Simulation summary

Calculations on tantalum rhenium telluride (Ta4ReTe10) (space group Cm) with r2SCAN+rVV10 yield a distance from rhenium to the closest atom in its first coordination shell of 2.693 Å and a largest Re–ligand distance in the first coordination shell of 2.725 Å. With PBEsol, we obtain for rubidium rhenium oxide (Rb3ReO4) (space group Imm2) (remark: doubtful) a distance from rhenium to the closest atom in its first coordination shell of 1.797 Å and a largest Re–ligand distance in the first coordination shell of 1.821 Å.